First-principles data

Compound	Space group	Functional	Calculated smallest direct gap [eV]
Ge2ZrTiO8	Imm2	r2SCAN+rVV10	2.150
Mg2AsN3	Cmc21	r2SCAN	3.435
mercury(II) metavanadate (HgV2O6)	Amm2	HSE06	2.845
PNO	I2_12_12_1	LAK	6.381